At the RPBE ΔSCF on r²SCAN+rVV10 geometries level, an N atom (bonded to 3 H, and to Pt of the surface) of intact adsorbed NH3 on bare Pt(111) (coverage 0.94 per nm²) shows a binding energy of the N 1s photoemission line (zero at the Fermi level, calibrated using one measured line) of 400.10 eV.